Within HSE06, ThTlAuSeS₂ in #63 (remark: doubtful: it includes the strain energy of another functional's geometry) is found to have an energy of mixing from ThTlAuSe3 and ThTlAuS3 in the Cmcm structure of 3.640 meV/atom.